Simulation summary

- orthorhombic Sn2CuNi [Pmma, no. 51], Li_Ni defect, substitution level 1/8: r2SCAN density of states within about 0.4 eV of the Fermi level 0.443 states/eV per atom
- hcp Fe [P63/mmc], Zn substituting for Fe, 1 in 36: PBEsol (remark: doubtful) density of states within about 0.4 eV of the Fermi level 1.200 states/eV per atom
- HfTaN [P4/nmm], Bi substituting for Ta, 1 in 8: PBEsol density of states within about 0.4 eV of the Fermi level 0.503 states/eV per atom
- monoclinic Ga2Ni3La2 [P2_1/m, no. 11]: HSE06 density of states within about 0.4 eV of the Fermi level 0.500 states/eV per atom
- hexagonal Ni5Si3 [P6_3/mcm, no. 193]: AM05 density of states within about 0.4 eV of the Fermi level 0.373 states/eV per atom
- monoclinic Al8Ir2Ge [C2/m, no. 12]: HSE03 density of states within about 0.4 eV of the Fermi level 0.216 states/eV per atom
- Mg3YCu8 [Cm], Ni substituting for Cu (site 1 of 4), 1 in 24: r2SCAN density of states within about 0.4 eV of the Fermi level 0.451 states/eV per atom
- hexagonal vanadium diselenide (VSe2) [P6_3/mmc, no. 194], Va_Se× defect (site 2 of 2), 36-site supercell: r2SCAN+D3(BJ)-ATM density of states within about 0.4 eV of the Fermi level 0.417 states/eV per atom, spin polarisation near the Fermi level 44.07 %, net spin moment of the cell 14.34 μB, largest spin moment on one atom 1.736 μB
- cubic Ni4PdTi [F-43m, no. 216], Ti_Pd× defect, 24-site supercell: HSE06 density of states within about 0.4 eV of the Fermi level 0.521 states/eV per atom
- cubic Zn3Ni12Ge [Im-3m, no. 229]: PBEsol density of states within about 0.4 eV of the Fermi level 1.143 states/eV per atom, spin polarisation near the Fermi level -32.42 %, largest spin moment on one atom 0.355 μB, energy of mixing from Ni3Ge and Ni3Zn in the Pm-3m structure 2.651 meV/atom
- tetragonal NiAg2Ba2O2Se2 [I4/mmm, no. 139]: optPBE-vdW density of states within about 0.4 eV of the Fermi level 0.619 states/eV per atom, spin polarisation near the Fermi level -46.18 %, largest spin moment on one atom 0.943 μB
- rhombohedral Mo4C3 [R3m, no. 160]: r2SCAN+SOC (remark: doubtful: the average over energy may be far from the value at the Fermi level itself, and can even change the other way) density of states within about 0.4 eV of the Fermi level 0.541 states/eV per atom
- PbRu2ZrO6 [R3], Ga substituting for Pb, 1 in 4: PBEsol density of states within about 0.4 eV of the Fermi level 0.566 states/eV per atom, spin polarisation near the Fermi level -26.75 %, net spin moment of the cell 6.154 μB, largest spin moment on one atom 0.694 μB
- Zr2TaNbN4 [P3m1], neutral Nb vacancy, 32-atom cell: r2SCAN density of states within about 0.4 eV of the Fermi level 0.320 states/eV per atom
- A15 Mo3Ge, Li_Mo defect, substitution level 1/24: WC density of states within about 0.4 eV of the Fermi level 0.512 states/eV per atom
- trigonal MoNbN2 [P-31m, no. 162]: r2SCAN density of states within about 0.4 eV of the Fermi level 0.422 states/eV per atom
- rhombohedral InV3O6 [R3, no. 146]: PBEsol density of states within about 0.4 eV of the Fermi level 0.600 states/eV per atom, spin polarisation near the Fermi level 96.91 %, largest spin moment on one atom 1.889 μB, energy of mixing from In2O3 and V2O3 in the R-3c structure 104.4 meV/atom
- monoclinic Sc4Sb2PS [P2/m, no. 10], Sc_Sb× defect (site 1 of 2), 32-site supercell: LDA density of states within about 0.4 eV of the Fermi level 0.564 states/eV per atom
- tetragonal NbHfPb2O6 [I4mm, no. 107], V_O× defect (site 2 of 3), 30-site supercell: LDA density of states within about 0.4 eV of the Fermi level 0.350 states/eV per atom
- HfZrIr4Zn2 [P4/mmm], Sc substituting for Zr, 1 in 4: r2SCAN+SOC (remark: doubtful) density of states within about 0.4 eV of the Fermi level 0.157 states/eV per atom
- orthorhombic FeMo2 [Fmmm, no. 69]: SCAN+rVV10 (remark: doubtful: the cells may differ in a second way, such as a distortion that only some of them made, so their differences needn't come from the stated change) density of states within about 0.4 eV of the Fermi level 0.923 states/eV per atom
- CaScPt2Ga2 [P-3m1], neutral Sc-on-Pt antisite, 36-atom cell: MS-PBEl density of states within about 0.4 eV of the Fermi level 0.571 states/eV per atom
- tetragonal ZnPd6W [P4/mmm, no. 123]: r2SCAN+D3(BJ)-ATM density of states within about 0.4 eV of the Fermi level 0.417 states/eV per atom
- tetragonal ZnFeY2C [P4/mmm, no. 123]: r2SCAN density of states within about 0.4 eV of the Fermi level 0.442 states/eV per atom